First-principles data

Zr2V3Al (space group R-3m) by r²SCAN => ρλ figure of merit along the worst transport axis 28.9 ×10⁻¹⁶ Ω m²